DFT results

Hf$_3$Co$_4$Ge$_2$Si$_2$ (Immm, orthorhombic)
functional: DFT (r2SCAN)
formation energy: -0.67 eV per atom

Sr$_3$CdO$_4$ (Pm$\bar{3}$m, cubic)
functional: DFT (r2SCAN)
formation energy: -2.51 eV per atom

In2GeSe (I-42d)
functional: r2SCAN+rVV10
formation energy: -0.31 eV per atom

tetragonal spinel FeCr$_2$O$_4$
functional: r2SCAN+U
formation energy: -2.17 eV per atom
experimental value: FeCr2O4 (Fd-3m): formation enthalpy -341.9 kcal/mol (298 K)

MnCoB3 (Cmcm)
functional: DFT (r2SCAN)
formation energy: -0.29 eV per atom

Tb$_3$Rh$_2$Cd$_3$ (P$\bar{6}$2m, hexagonal)
functional: DFT (r2SCAN)
formation energy: -0.63 eV per atom

LaPdSn$_2$ (Cmcm, orthorhombic)
functional: DFT (r2SCAN)
formation energy: -0.85 eV per atom

Nb$_3$SeS$_3$ (P2$_1$/m, monoclinic)
functional: DFT (r2SCAN)
formation energy: -1.24 eV per atom

Tl$_3$OCl (P6$_3$/mmc, hexagonal)
functional: r2SCAN+rVV10
formation energy: -0.86 eV per atom

cubic SrTiO$_3$ (Pm$\bar{3}$m, cubic)
functional: DFT (r2SCAN)
formation energy: -3.45 eV per atom
experimental value: formation enthalpy -1680.7 kJ/mol, or -3.4839 eV/atom (298 K)

La$_4$Zn$_2$O (Pbam, orthorhombic)
functional: DFT (r2SCAN)
formation energy: -0.88 eV per atom

vacancy-ordered double perovskite Rb$_2$TeCl$_6$ (Fm$\bar{3}$m, cubic)
functional: r2SCAN+rVV10
formation energy: -1.56 eV per atom
experimental value: formation enthalpy -1237 kJ/mol (single crystal, 298 K)

CsBaPS$_4$ (Pnma, orthorhombic)
functional: DFT (r2SCAN)
formation energy: -1.43 eV per atom

Sr4Cr3O10 (I4/mmm)
functional: DFT (r2SCAN)
formation energy: -2.73 eV per atom

CaLaCrMoO6 (Pc)
functional: r2SCAN+U
formation energy: -2.90 eV per atom

Sr2Rh2Al (C2/c)
functional: DFT (r2SCAN)
formation energy: -0.54 eV per atom

Pt$_7$InSi$_2$ (I4/mmm, tetragonal)
functional: DFT (r2SCAN)
formation energy: -0.66 eV per atom

Th$_5$PSe$_4$ (I4/m, tetragonal)
functional: DFT (r2SCAN)
formation energy: -1.75 eV per atom

MnFe$_3$Al$_4$ (I4/mmm, tetragonal)
functional: DFT (r2SCAN)
formation energy: -0.21 eV per atom

NaYO$_2$ (R$\bar{3}$m, rhombohedral)
functional: DFT (r2SCAN)
formation energy: -3.06 eV per atom

Li3Fe(BO3)2 (P21/c)
functional: r2SCAN+U
formation energy: -2.40 eV per atom

Ge$_3$Te$_4$ (R$\bar{3}$m, rhombohedral)
functional: r2SCAN+rVV10
formation energy: -0.03 eV per atom

Cu2MgSiTe3S (Cm, no. 8)
functional: r2SCAN+rVV10
formation energy: -0.42 eV per atom

Sr$_3$Ni$_4$Zn$_4$ (Immm, orthorhombic)
functional: DFT (r2SCAN)
formation energy: -0.06 eV per atom